Simulation summary

Q: What does PET-MAD (a learned potential) give for a Σ17(530) grain boundary in Cu (structure 2) with S at interstitial site 1?
A: The segregation energy per defect is -1.03 eV, the boundary energy is 0.833 J/m² and the excess volume is 0.670 Å.

Task: estimate the r2SCAN (VASP, relaxed) result for sample 12 of the a-Ti$_{0.50}$(Si,Ge)0.50/Si$_{0.5}$Ge$_{0.5}$ contact stack with C in place of Si in the amorphous layer (site 1, coordination shell of 1 Ti, 1 Ge and 3 Si).
Answer: segregation energy from the bulk -0.0761 eV, shift of the electron barrier -0.179 eV and volume added by the dopant -18.8 Å³

Task: estimate the DFT-r2SCAN result for an atom of antimony inserted among 4 Zr and 5 Si neighbours in a void of the amorphous Zr$_{0.50}$Si$_{0.50}$ contact film on Si (sample no. 2, site no. 2).
Answer: volume added by the dopant 19.5 Å³, energy left once the dopant is taken out -0.00082 eV and volume change left once the dopant is taken out, in size 0.41 Å³

Task: estimate the r2SCAN (VASP, relaxed) result for B for Si in plane 5 (site 1, with 4 Si as neighbours) at a contact of amorphous Ti0.50Si0.50 on Si, sample 1.
Answer: segregation energy from the bulk -0.539 eV, shift of the electron barrier 0.849 eV and volume added by the dopant -12.1 Å³

Task: estimate the PET-MAD (a learned potential) result for Ga hopping along O-Si⁴⁺-O at a Si(110)/SiO2 interface, model A (around 16: Si-O-Si 134° and 151°) at -1.2% strain.
Answer: formation energy relative to the atom in crystalline Si 3.44 eV and energy change in the hop -0.234 eV

Q: What does HSE06 (our DFT code, unrelaxed) give for the P-doped a-Co$_{0.50}$Si$_{0.50}$/Si contact (sample 3, dopant on Si site 1 in plane 3, with 4 Si neighbors)?
A: The segregation energy from the bulk is -0.631 eV and the shift of the electron barrier is -0.943 eV.

Q: What does PET-MAD (a learned potential) give for oxygen on a monolayer of Re on Pt(111)?
A: The O adsorption energy at 1/4 ML is -4.67 eV, the O adsorption energy from 1/4 to 1/2 ML is -4.41 eV, the O adsorption energy from 1/2 to 1 ML is -3.80 eV and the upright O vibration at 1/4 ML is 498 cm⁻¹.

Q: What does OrbMol (a learned potential, on PBE0 structures) give for the insertion channel of the CF$_2$ + H$_3$Si-Cl reaction?
A: The binding energy of the complex is 5.96 kJ/mol, the insertion barrier is 53.35 kJ/mol and the reaction energy is -85.20 kJ/mol.

Q: What does r2SCAN (our DFT code) give for O/Zn(0001) (ε = -4.9%) (remark: may be unconverged)?
A: The change in work function at 1/4 ML is 1.26 eV.

Task: estimate the PET-MAD (a learned potential) result for O hopping along Si⁰-Ge(for Si³⁺)-SiH2(for O) at a Si(111)/SiO2 interface, model E (entry 33: Si-Si 2.43 Å, Si-O-Si 131°).
Answer: energy change in the hop 0.229 eV and migration barrier 2.06 eV

Q: What does PET-MAD (a learned potential) give for a Σ27(115) Rh GB with Cl_i in cavity 1?
A: The segregation energy per defect is -1.37 eV, the boundary energy is 0.0941 J/m² and the excess volume is 0.883 Å.

Task: estimate the DFT-r2SCAN result for a Σ11(113) rhodium boundary with its compressed lattice site occupied by Si solute.
Answer: segregation energy per defect 0.0172 eV, boundary energy 0.524 J/m², excess volume 1.13 Å and specific resistance 0.7151 fΩ m²

Q: What does r2SCAN (CP2K, on a learned potential's structure) give for a Σ11(113) grain boundary in Cu with C in hole 1, in a 4-fold cell?
A: The specific resistance is 0.3516 fΩ m².

Task: estimate the DFT-r2SCAN result for a (11-23) grain boundary in Ru with interstitial S at site 2 and substitutional S at the tight site.
Answer: segregation energy per defect -1.73 eV, boundary energy -0.137 J/m², excess volume 1.11 Å and specific resistance 0.9379 fΩ m²

Q: What does PET-MAD (a learned potential) give for the Ir Σ19(331) GB with Si_Ir at the loose site?
A: The segregation energy per defect is -0.824 eV and the excess volume is 1.02 Å.

Q: What does CCSD(T) at the basis limit give for the insertion of SiHF into H3Si-PH2?
A: The binding energy of the complex is 50.59 kJ/mol, the insertion barrier is 10.31 kJ/mol and the reaction energy is -189.49 kJ/mol.